First-principles data

HSE06 on r²SCAN geometries predicts that an O atom (bonded to 1 In, 1 Ga and 1 Zn; 2.87 Å from the defect) at interstitial H (charge -1; as a hydroxyl; nearest metals Ga at 2.4 Å, In at 2.7 Å, Ga at 2.7 Å, In at 2.9 Å and Ga at 3.2 Å) in amorphous InGaZnO4 generated with a cooling rate of 3 K/ps (remark: such values missed their lab check; a learned potential made the glass; it may ionize in a larger cell; metals trap two of the electrons, and in HSE06 such forms are almost never as stable as charge +1) has a C_Q(¹⁷O) of 5.43 MHz.